Simulation summary

According to PET-OMat-S (machine-learned potential), Fe5NiAl6 (Cmmm) has an average volume per atom of 11.8 Å³/atom.
At the PBEsol level, monoclinic Ba3Sr3Sn2PbGe3 (C2) shows an average volume per atom of 33.3 Å³/atom.